Calculated properties

gas-phase reaction ZnCl2 + NH3 → ZnCl(NH2) + HCl
functional: ωB97M(2)//PBE0-D3(BJ)
remark: not checked against measurements
reaction enthalpy at 298 K: 99.1 kJ/mol

the gas-phase reaction CH3N(CH3)CH2CH2NCH2 → CH3N(CH3)CHCH2 + CH2NH
functional: RPBE//PBE0-D3(BJ)
remark: not checked against measurements
reaction enthalpy at 298 K: 19.9 kJ/mol

gas-phase reaction CH3C(CH2)OH → CH2CCH2 + H2O
functional: rev-vdW-DF2//PBE0-D3(BJ)
remark: not checked against measurements
reaction enthalpy at 298 K: 116.8 kJ/mol

gas-phase reaction MoCpMe(CO)3 + H2 → MoCpH(CO)3 + CH4
functional: PBE0-D3(BJ)
remark: not checked against measurements
reaction enthalpy at 298 K: -99.0 kJ/mol
molar reaction entropy Δ_rS_m at 298 K and 1 bar: 34 J/(mol K)

gas-phase reaction CH3CH(CH3)OH → CH3CHCH2 + H2O
functional: rev-vdW-DF2//PBE0-D3(BJ)
remark: not checked against measurements
reaction enthalpy at 298 K: 55.6 kJ/mol

gas-phase reaction TiCp2Me2 + H2O → TiCpMe2(OH) + CpH
functional: CCSD(T)//PBE0-D3(BJ)
remark: not checked against measurements
reaction enthalpy at 298 K: 21.6 kJ/mol

gas-phase reaction SiF2(CH3)2 → SiF2CH2 + CH4
functional: r2SCAN-D4//PBE0-D3(BJ)
remark: not checked against measurements
reaction enthalpy at 298 K: 283.9 kJ/mol

gas-phase ligand exchange between NbBr₅ and AlI₃ to form NbBr₄I and AlBrI₂
functional: PW6B95-D3(BJ)//ωB97X-D3(BJ)
remark: not checked against measurements
enthalpy of reaction at 298 K: -3.6 kJ/mol